amorphous In-Ga-Zn oxide (In:Ga:Zn = 1:2:1), nearest metal to an H on metal at interstitial H (charge -1) by HSE06 on r2SCAN geometries (remark: such values missed their lab check, which had only other elements; a learned potential made the glass; some sites include a lasting rearrangement of the glass; most sites probably have a lower form) -> site-averaged magnitude of C_Q for ¹¹⁵In (4 sites with In in that position) 404 MHz, ¹¹⁵In C_Q magnitude (min. of 4 In sites) 338 MHz, largest absolute ¹¹⁵In quadrupole coupling constant C_Q among 4 sites where the atom is In 505 MHz, ¹¹⁵In C_Q magnitude std. dev. (1σ, 4 In sites) 81 MHz